r2SCAN+rVV10 predicts that TeS<sub>7</sub> in P2<sub>1</sub>/c, no. 14 has a V/N of 28 Å3/atom.
r2SCAN gives TiGa3Si2 in Pmma a V/N of 17 Å3/atom.
r2SCAN+rVV10 predicts that ZrRuF<sub>8</sub> in C2/m, no. 12 has a V/N of 13 Å3/atom.
r2SCAN predicts that RbFeSiO<sub>4</sub> in C2, no. 5 has a V/N of 16 Å3/atom.